First-principles data

With LDA on r2SCAN+rVV10 geometries, we obtain for a freestanding (100)-oriented HfO2 thin film 6 cation layers thick, cut from the ferroelectric orthorhombic Pca2_1 phase (polar axis along c, 1×2 supercell, clean surfaces, 2 In substituting for Hf in the outermost cation layer, 1 O vacancy, both per 51 Å² supercell) (remark: the same calculation in r2SCAN+rVV10 missed its lab check; the doped film is only metastable; the doped film is only metastable with the dopants in the middle; includes a rearrangement of a face with the dopants in the middle) an In dopant segregation energy referenced to the mid-film position, negative for favorable segregation of -0.795 eV per In.